We ran r2SCAN+rVV10 on La3SiTe2 (I4/mmm) and found that its bulk modulus B0 is 58 GPa.
When the (21-30) surface of Zr2In (P63/mmc) is calculated with r²SCAN, the specific surface energy is 1.65 J/m^2.
We ran r²SCAN on hexagonal Ti5AlSb3 (P6_3/mcm) and found that its G-modulus is 74 GPa and its E-modulus is 184 GPa.
We ran the study of a defect (r2SCAN, against HSE06's band edges) on Tc on Lu's site in Lu2WO6 (P2/c) and found that its defect formation energy for a midgap Fermi level, minimized over the allowed atomic chemical potentials is 0.20 eV.